DFT results

* monoclinic BiV5O10 (bismuth vanadium oxide) [C2/m, #12]: r²SCAN+U CB effective mass me* at 3° from the a* direction 1.8 m0, conduction-band effective mass at 3° from the c axis 3.4 m0, effective electron mass in the b direction 15 m0
* hexagonal Eu(OH)Cl [P63mc, #186]: r2SCAN electron effective mass in the ab plane 0.44 m0, effective electron mass in the c direction 0.46 m0
* monoclinic Cs2MoO2S2 [C2/c, #15]: r²SCAN+rVV10 effective electron mass in the c direction 0.98 m0, effective electron mass in the b direction 1.4 m0
* monoclinic Na2Sc2PaSe6 (sodium scandium protactinium selenide) [C2/m, #12]: r²SCAN+rVV10 conduction-band effective mass at 18° from the a axis 0.85 m0, effective electron mass in the b direction 1.2 m0, me* at 18° from the ab-plane normal 1.4 m0
* monoclinic C16H13Br2NO [P21/m, #11]: r²SCAN+rVV10 electron effective mass me* at 5° to [101] 2.6 m0, effective electron mass in the b direction 4.2 m0, electron effective mass me* at 16° to [10−1] 19 m0
* CrV2Cl6 [P-1]: r²SCAN+U+rVV10 electron effective mass me* at 30° to [11−1] 8.1 m0, electron effective mass me* at 26° to [1−11] 21 m0
* monoclinic PbCu(SO4)(OH)2 [P21/m, #11]: r²SCAN+rVV10 effective electron mass in the b direction 1.4 m0, conduction-band effective mass at 2° from the a axis 3.8 m0, me* at 2° from the ab-plane normal 19 m0
* monoclinic KCoTiSe3 (potassium cobalt titanium selenide) [P21/m, #11]: r2SCAN effective electron mass in the b direction 0.51 m0, electron effective mass me* at 16° to [101] 2.1 m0, electron effective mass me* at 10° to [10−1] 8.3 m0